DFT results

Q: What does HSE06 hybrid DFT give for a neutral Sb vacancy (site 3 of 4) in a sheet of Sb4STe5 (20-atom cell) (remark: doubtful: the moment doesn't fit the electron count, so bands are partly filled on this k-mesh)?
A: The theoretical widest gap in the density of states around EF is 0.759 eV, the theoretical highest occupied to lowest unoccupied eigenvalue gap is 0.000 eV, the total magnetization of the cell is 1.5 μ_B and the largest single-site spin moment (m_max) is 0.308 μ_B.